Simulation summary

PBEsol+DMFT run on calcium chromium oxide (Ca2Cr2O5) [P4/mmm] (remark: not the ground state) finished: largest lasting moment of a d shell in the paramagnet = 2.830 μB, largest instantaneous moment of a d shell = 2.986 μB
GGA-PBEsol run on La-Au compound La3Au2 [I4/mmm] finished: bulk modulus = 48 GPa
WC run on calcium lutetium oxide (Ca2Lu2O5) [P4/mmm] finished: mean electron effective mass = 0.37 electron masses
DFT-LDA run on C5As4 [R3c] finished: calculated smallest direct gap = 1.865 eV
GGA-PBEsol run on chromium antimonide (CrSb2) [Pnn2] finished: lattice constant a = 5.947 Å, lattice constant b = 6.802 Å, lattice constant c = 3.252 Å, density = 7.461 g/cm³, mean distance to the nearest neighbour = 2.652 Å [experimental value: CrSb2 (loellingite, Pnnm): density 7.24 g/cm³]
HSE run on chromium vanadium phosphide (CrV3P4) [Pm] (remark: doubtful: it includes the strain energy of another functional's geometry) finished: formation energy = -0.72 eV per atom
MS2 run on rock-salt TlCl, biaxially strained by +2% in the (110) plane finished: lowest optical phonon at the zone centre (negative if imaginary) = 57.76 cm⁻¹
rVV10 run on C4H16Cl4FeN2 [P21/c], at a pressure of 0.5 GPa (remark: without LO-TO splitting) finished: highest zone-center phonon frequency = 3245 cm⁻¹